DFT results

compound & space group & theory & remark & ΔHf [eV atom⁻¹] \\
\hline
WMo2 & Fmmm, orthorhombic & revTPSS & doubtful: it includes the strain energy of another functional's geometry & 0.01 \\